Computed values

- AlCuIr (#47): r2SCAN density of states within about 0.2 eV of the Fermi energy 0.650 states/eV per atom
- TaCrN<sub>2</sub> (#123): PBE density of states within about 0.2 eV of the Fermi energy 0.427 states/eV per atom, ⟨v<sub>F</sub>⟩ 6.392 10⁵ m/s, spin polarisation near the Fermi level 1.34 %, largest local spin magnetic moment μ<sub>spin</sub> 2.292 μ_B